Simulation summary

orthorhombic silicon(IV) sulfide, negative charge carriers (e⁻)
functional: HSE06 + spin-orbit coupling
Seebeck coefficient at 900 K (doping 1e+18 per cm³): -675 μV/K
Seebeck coefficient at 900 K (doping 1e+19 per cm³): -477 μV/K
Seebeck coefficient at 900 K (doping 1e+20 per cm³): -281 μV/K
Seebeck coefficient at 900 K (doping 1e+21 per cm³): -110 μV/K

SrCl₂·2H₂O (space group C2/c, #15), negative charge carriers (e⁻)
functional: r2SCAN + spin-orbit coupling
Seebeck coefficient at 900 K (doping 1e+18 per cm³): -522 μV/K
Seebeck coefficient at 900 K (doping 1e+19 per cm³): -325 μV/K
Seebeck coefficient at 900 K (doping 1e+20 per cm³): -146 μV/K